Task: estimate the HSEsol result for YIrGe₂ (Cmcm, #63) (at a pressure of 3 GPa).
Answer: volume 18.5 Å³ per atom

Q: What does HSE06 give for CsBH₂F₂ (P-4m2, #115) (Pmm2 ordering, 67% unlike pairs)?
A: The formation energy is -1.72 eV per atom.

Q: What does HSE03 give for Cr₂Te₂BrI (Pmm2, #25) (spins antiparallel between neighbouring (010) planes)?
A: The largest spin moment on one atom is 3.411 μB.

Task: estimate the AM05 result for Mg2Ge (Pnma) (+1.6% biaxial strain in the (001) plane, other dimensions held).
Answer: density of states within about 0.4 eV of the Fermi level 0.227 states/eV per atom

Task: estimate the r²SCAN+D3(BJ) result for VMoS2Se2 (R3m) (-1.6% biaxial strain in the (0001) plane).
Answer: lattice constant a 3.191 Å, lattice constant c 37.69 Å, density 5.531 g/cm³, mean distance to the nearest neighbour 2.407 Å, shortest distance from S to its first shell of neighbours 2.333 Å and longest distance from S to its first shell of neighbours 2.394 Å

Task: estimate the PBEsol result for LaAu₅ (F-43m, #216).
Answer: density of states within about 0.2 eV of the Fermi level 0.494 states/eV per atom, shear modulus (Hill average) 30.51 GPa, Young's modulus (Hill average) 85.08 GPa, elastic constant C11 173.1 GPa, elastic constant C12 114.8 GPa and elastic constant C44 31.47 GPa

Q: What does LDA+U give for SrSnTi₂O₆ (R3, #146) (in the SrSnHf₂O₆ lattice) (remark: doubtful)?
A: The mean electron effective mass is 4.29 electron masses.

Task: estimate the r²SCAN result for SrPb₂SnTe₃S (Pm, #6) (-1% uniaxial deformation along [100]).
Answer: mean electron effective mass 0.34 electron masses